Calculated properties

Formula & Space group & Theory & Result \\
\hline
orthorhombic Y$_{2}$SnBi & Cmcm & r²SCAN+rVV10 & unscreened plasma energy of free electrons 2.54 eV; least unscreened plasma energy over polarisations 1.90 eV; lowest plasmon 14.25 eV; sunlight absorbed by an opaque piece 55 %; daylight through a 10 nm film 29 %; width of hyperbolic range 0.00 eV \\
orthorhombic YAgInSn & Pmmm & r²SCAN & unscreened plasma energy of free electrons 5.59 eV; least unscreened plasma energy over polarisations 5.25 eV; lowest plasmon 12.59 eV; plasmonic quality −ε1/ε2 at 633 nm 0.53; sunlight absorbed by an opaque piece 34 %; daylight through a 10 nm film 21 % \\
filled beta-Mn-type Mo$_{3}$Rh$_{2}$N & - & r²SCAN & unscreened plasma energy of free electrons 2.13 eV; lowest plasmon 11.53 eV; plasmonic quality −ε1/ε2 at 633 nm 0.10; sunlight absorbed by an opaque piece 32 %; daylight through a 10 nm film 9 %; mean interband ε2 from 800 to 2500 nm 70 \\
orthorhombic SrNi$_{4}$As$_{2}$ & Cmmm & r²SCAN & unscreened plasma energy of free electrons 3.82 eV; least unscreened plasma energy over polarisations 3.57 eV; lowest plasmon 15.48 eV; plasmonic quality −ε1/ε2 at 633 nm 0.32; sunlight absorbed by an opaque piece 42 %; daylight through a 10 nm film 34 % \\
hexagonal Ti$_{3}$V$_{2}$Si$_{3}$ & P6$_{3}$/mcm & r²SCAN & unscreened plasma energy of free electrons 1.77 eV; least unscreened plasma energy over polarisations 1.53 eV; lowest plasmon 19.09 eV; plasmonic quality −ε1/ε2 at 633 nm 0.07; sunlight absorbed by an opaque piece 44 %; daylight through a 10 nm film 23 % \\
Heusler ScCu$_{2}$In & Fm$\bar{3}$m & r²SCAN & unscreened plasma energy of free electrons 4.95 eV; lowest plasmon 13.25 eV; plasmonic quality −ε1/ε2 at 633 nm 0.24; sunlight absorbed by an opaque piece 47 %; daylight through a 10 nm film 37 %; mean interband ε2 from 800 to 2500 nm 18 \\
cubic Co$_{4}$N & Pm$\bar{3}$m & r²SCAN & unscreened plasma energy of free electrons 3.64 eV; lowest plasmon 12.83 eV; plasmonic quality −ε1/ε2 at 633 nm 0.17; sunlight absorbed by an opaque piece 44 %; daylight through a 10 nm film 32 %; mean interband ε2 from 800 to 2500 nm 33 \\
orthorhombic Pd$_{5}$PtSb$_{2}$ & Pbam & r²SCAN & unscreened plasma energy of free electrons 4.03 eV; least unscreened plasma energy over polarisations 3.96 eV; lowest plasmon 14.03 eV; sunlight absorbed by an opaque piece 41 %; daylight through a 10 nm film 14 %; width of hyperbolic range 0.00 eV \\
tetragonal NbCrPt$_{2}$ & P4/mmm & r²SCAN & unscreened plasma energy of free electrons 5.07 eV; least unscreened plasma energy over polarisations 4.57 eV; lowest plasmon 13.29 eV; sunlight absorbed by an opaque piece 40 %; daylight through a 10 nm film 13 %; width of hyperbolic range 0.00 eV \\
tetragonal ScTaAl$_{2}$ & P4/mmm & r²SCAN & unscreened plasma energy of free electrons 4.09 eV; least unscreened plasma energy over polarisations 2.73 eV; lowest plasmon 16.98 eV; sunlight absorbed by an opaque piece 43 %; daylight through a 10 nm film 23 %; width of hyperbolic range 0.00 eV \\
monoclinic Y$_{6}$Si$_{2}$BiTe$_{3}$ & C2/m & r²SCAN+rVV10 & unscreened plasma energy of free electrons 2.89 eV; least unscreened plasma energy over polarisations 2.62 eV; lowest plasmon 0.77 eV; interband onset 0.88 eV; width of clear window above plasmon 0.10 eV; sunlight absorbed by an opaque piece 63 % \\
orthorhombic TiCr$_{5}$ & Cmmm & r²SCAN & unscreened plasma energy of free electrons 3.53 eV; least unscreened plasma energy over polarisations 2.93 eV; lowest plasmon 9.65 eV; sunlight absorbed by an opaque piece 47 %; daylight through a 10 nm film 20 %; width of hyperbolic range 0.00 eV \\
tetragonal IrPt$_{2}$ & I4/mmm & r²SCAN & unscreened plasma energy of free electrons 7.90 eV; least unscreened plasma energy over polarisations 7.83 eV; plasmonic quality −ε1/ε2 at 633 nm 0.97; sunlight absorbed by an opaque piece 19 %; daylight through a 10 nm film 13 %; width of hyperbolic range 0.00 eV \\
Sr4Ag3Al & Pmm2 & r²SCAN & unscreened plasma energy of free electrons 3.17 eV; least unscreened plasma energy over polarisations 2.39 eV; lowest plasmon 8.70 eV; plasmonic quality −ε1/ε2 at 633 nm 0.75; sunlight absorbed by an opaque piece 34 %; daylight through a 10 nm film 46 % \\
tetragonal NiCu$_{4}$Zn$_{15}$ & P4/mmm & r²SCAN & unscreened plasma energy of free electrons 8.17 eV; least unscreened plasma energy over polarisations 7.86 eV; lowest plasmon 12.59 eV; plasmonic quality −ε1/ε2 at 633 nm 0.97; sunlight absorbed by an opaque piece 23 %; daylight through a 10 nm film 20 % \\
Au4In & C2/m & r²SCAN & unscreened plasma energy of free electrons 8.31 eV; least unscreened plasma energy over polarisations 8.24 eV; plasmonic quality −ε1/ε2 at 633 nm 1.4; sunlight absorbed by an opaque piece 21 %; daylight through a 10 nm film 34 %; width of hyperbolic range 0.00 eV \\